Simulation summary

With rev-vdW-DF2, we obtain for Al(EtCp) adsorbed on Al/Co-terminated CoAl(110) a d_min(Al–Co), adsorbate Al to surface Co of 2.38 angstrom, a shortest adsorbate-surface Al-Al bond length of 2.79 angstrom, a longest C–C bond in the adsorbed species of 1.53 angstrom and a longest aluminum-carbon bond length in the adsorbate of 2.29 angstrom.